Simulation summary

According to r²SCAN-D4//ωB97X-D3(BJ), the gas-phase ion-pair dissociation e⁻ + MgF₂ → MgF⁺ + F⁻ + e⁻ (remark: not checked against measurements) has a 0 K thermochemical threshold energy of 10.46 eV. According to r²SCAN-D4//ωB97X-D3(BJ), the gas-phase electron–AlHFCl collision process yielding the AlFCl⁺ fragment ion, a neutral H atom and 2 free electrons (remark: not checked against measurements) has a 0 K thermochemical threshold energy of 11.76 eV.